## the reaction SiF2(CH3)2* → SiF(CH3)2* + F* on Ru(0001)
optB88-vdW//rev-vdW-DF2 results
remark: the same calculation in rev-vdW-DF2 missed its lab check; DFT didn't follow the whole path
E_TS − E_IS, with the adsorbed reactant as initial state: 0.86 eV
energy of the activated complex relative to the reactant in the gas phase: 0.36 eV

## dissociation step *CCHCHCHCHC → *CHCHCHC + *CHC on the (110) facet of Mo
optB88-vdW//rev-vdW-DF2 results
remark: the same calculation in rev-vdW-DF2 missed its lab check
E_TS − E_IS, with the adsorbed reactant as initial state: 0.58 eV